When an H atom (of a hydroxyl; nearest O at 0.999 and 1.74 Å; its O has Ga at 1.94 Å (which has 5 O), In at 2.22 Å (6 O), In at 2.53 Å (6 O)) at interstitial H (charge -1; as a hydroxyl; nearest metals In at 2.5 Å, Ga at 2.6 Å, In at 2.8 Å, In at 2.8 Å and Zn at 2.9 Å) in amorphous InGaZnO4 of low density (5.53 g/cm³) is calculated with LAK on r2SCAN geometries (remark: such values missed their lab check, which had only other elements; a learned potential made the glass; it may ionize in a larger cell; metals trap two of the electrons, and in HSE06 such forms are almost never as stable as charge +1), the ²H QCC (C_Q) is 0.199 MHz and the asymmetry η<sub>Q</sub> of the quadrupole coupling tensor is 0.05.
We ran r2SCAN meta-GGA on an H atom (of a hydroxyl; nearest O at 0.972 and 2.46 Å; its O has In at 2.18 Å (which has 5 O), In at 2.20 Å (6 O), In at 2.25 Å (5 O)) at interstitial H (charge +1; as a hydroxyl; nearest metals In at 2.6 Å, In at 2.6 Å, In at 2.7 Å, In at 3.1 Å and In at 3.3 Å) in a-In<sub>2</sub>O<sub>3</sub> (remark: such values missed their lab check, which had only other elements; a learned potential made the glass) and found that its ²H QCC (C_Q) is 0.282 MHz and its asymmetry η<sub>Q</sub> of the quadrupole coupling tensor is 0.05.
When an H atom (neighbours In at 1.83 Å (which has 4 O), In at 1.94 Å (4 O); nearest O at 2.66 and 2.75 Å) at an O vacancy holding one H (charge +1; as H on metal; the missing O was bonded to 3 In; nearest metals In at 2.0 Å, In at 2.3 Å, In at 2.4 Å, In at 3.1 Å and In at 3.6 Å) in amorphous 10:1:1 indium-gallium-zinc oxide is calculated with HSE06 on r2SCAN geometries (remark: such values missed their lab check, which had only other elements; a learned potential made the glass), the ²H QCC (C_Q) is 0.065 MHz and the asymmetry η<sub>Q</sub> of the quadrupole coupling tensor is 0.32.
When an H atom (neighbours In at 1.89 Å (which has 4 O), In at 1.90 Å (5 O); nearest O at 2.60 and 2.81 Å) at an O vacancy holding one H (charge +1; as H on metal; the missing O was bonded to 3 In and 1 Zn; nearest metals In at 2.1 Å, In at 2.3 Å, Zn at 2.4 Å, In at 2.7 Å and Zn at 3.1 Å) in amorphous 4:2:3 indium-gallium-zinc oxide is calculated with r2SCAN meta-GGA (remark: such values missed their lab check, which had only other elements; a learned potential made the glass), the ²H QCC (C_Q) is 0.068 MHz and the asymmetry η<sub>Q</sub> of the quadrupole coupling tensor is 0.10.
When an H atom (of a hydroxyl; nearest O at 0.990 and 1.75 Å; its O has In at 2.11 Å (which has 5 O), In at 2.15 Å (5 O)) at interstitial H (charge +1; as a hydroxyl; nearest metals In at 2.6 Å, In at 2.6 Å, In at 2.7 Å, In at 3.2 Å and In at 3.5 Å) in amorphous 4:1:1 indium-gallium-zinc oxide is calculated with r2SCAN meta-GGA (remark: such values missed their lab check, which had only other elements; a learned potential made the glass; the structure isn't a minimum in HSE06), the ²H QCC (C_Q) is 0.216 MHz and the asymmetry η<sub>Q</sub> of the quadrupole coupling tensor is 0.04.
We ran HSE06 on r2SCAN geometries on an H atom (neighbours Zn at 1.87 Å (which has 3 O), In at 1.95 Å (5 O); nearest O at 2.68 and 2.70 Å) at interstitial H (charge -1; as H on metal; nearest metals Zn at 1.9 Å, In at 1.9 Å, Ga at 2.6 Å, In at 2.8 Å and Zn at 2.8 Å) in amorphous 1:3:2 indium-gallium-zinc oxide (remark: such values missed their lab check, which had only other elements; a learned potential made the glass; usually not the lowest form at this charge; includes a lasting rearrangement of the glass) and found that its ²H QCC (C_Q) is 0.039 MHz and its asymmetry η<sub>Q</sub> of the quadrupole coupling tensor is 0.02.
We ran LAK on r2SCAN geometries on an H atom (of a hydroxyl; nearest O at 0.971 and 2.19 Å; its O has In at 2.17 Å (which has 5 O), Zn at 2.26 Å (6 O), In at 2.27 Å (5 O)) at interstitial H (charge +1; as a hydroxyl; nearest metals In at 2.5 Å, In at 2.6 Å, Zn at 2.7 Å, In at 2.8 Å and Zn at 2.8 Å) in amorphous In-Ga-Zn oxide (In:Ga:Zn = 1:1:2) (remark: such values missed their lab check, which had only other elements; a learned potential made the glass) and found that its ²H QCC (C_Q) is 0.284 MHz and its asymmetry η<sub>Q</sub> of the quadrupole coupling tensor is 0.04.
When an H atom (neighbours Ga at 1.59 Å (which has 3 O), In at 2.19 Å (3 O); nearest O at 2.68 and 2.76 Å) at an O vacancy holding one H (charge -1; as H on metal; the missing O was bonded to 1 In, 1 Ga and 1 Zn; nearest metals Ga at 1.6 Å, In at 2.2 Å, Zn at 2.9 Å, In at 3.3 Å and In at 3.5 Å) in amorphous 5:1:6 indium-gallium-zinc oxide is calculated with LAK on r2SCAN geometries (remark: such values missed their lab check, which had only other elements; a learned potential made the glass; it may ionize in a larger cell; metals trap two of the electrons, and in HSE06 such forms are almost never as stable as charge +1), the ²H QCC (C_Q) is 0.074 MHz and the asymmetry η<sub>Q</sub> of the quadrupole coupling tensor is 0.22.
When an H atom (neighbours Zn at 1.58 Å (which has 4 O), Ga at 1.79 Å (4 O); nearest O at 2.38 and 2.43 Å) at interstitial H (charge -1; as H on metal; nearest metals Zn at 1.6 Å, Ga at 1.8 Å, Ga at 2.7 Å, Ga at 3.4 Å and Ga at 3.4 Å) in amorphous 1:4:1 indium-gallium-zinc oxide is calculated with LAK on r2SCAN geometries (remark: such values missed their lab check, which had only other elements; a learned potential made the glass; usually not the lowest form at this charge), the ²H QCC (C_Q) is 0.071 MHz and the asymmetry η<sub>Q</sub> of the quadrupole coupling tensor is 0.36.
We ran r2SCAN meta-GGA on an H atom (neighbours Zn at 1.68 Å (which has 3 O), Ga at 1.72 Å (4 O); nearest O at 2.44 and 2.45 Å) at interstitial H (charge -1; as H on metal; nearest metals Zn at 1.7 Å, Ga at 1.7 Å, Zn at 3.1 Å, Ga at 3.2 Å and Zn at 3.2 Å) in amorphous Ga-Zn-O with Ga:Zn = 5:1 (remark: such values missed their lab check, which had only other elements; a learned potential made the glass; usually not the lowest form at this charge; includes a lasting rearrangement of the glass) and found that its ²H QCC (C_Q) is 0.078 MHz and its asymmetry η<sub>Q</sub> of the quadrupole coupling tensor is 0.18.
When an H atom (of a hydroxyl; nearest O at 0.973 and 2.07 Å; its O has Zn at 1.94 Å (which has 4 O), Zn at 2.03 Å (4 O), In at 2.43 Å (6 O)) at interstitial H (charge -1; as a hydroxyl; nearest metals Zn at 2.3 Å, In at 2.5 Å, Zn at 2.5 Å, In at 2.6 Å and Ga at 2.7 Å) in amorphous 2:1:2 indium-gallium-zinc oxide is calculated with r2SCAN meta-GGA (remark: such values missed their lab check, which had only other elements; a learned potential made the glass; it may ionize in a larger cell; metals trap two of the electrons, and in HSE06 such forms are almost never as stable as charge +1; includes a lasting rearrangement of the glass), the ²H QCC (C_Q) is 0.267 MHz and the asymmetry η<sub>Q</sub> of the quadrupole coupling tensor is 0.01.
We ran r2SCAN meta-GGA on an H atom (of a hydroxyl; nearest O at 0.970 and 1.98 Å; its O has Zn at 1.89 Å (which has 4 O), Zn at 2.04 Å (5 O), In at 2.30 Å (6 O)) at interstitial H (charge +1; as a hydroxyl; nearest metals Zn at 2.3 Å, Zn at 2.4 Å, Ga at 2.5 Å, In at 2.9 Å and In at 2.9 Å) in amorphous 2:1:3 indium-gallium-zinc oxide (remark: such values missed their lab check, which had only other elements; a learned potential made the glass) and found that its ²H QCC (C_Q) is 0.281 MHz and its asymmetry η<sub>Q</sub> of the quadrupole coupling tensor is 0.03.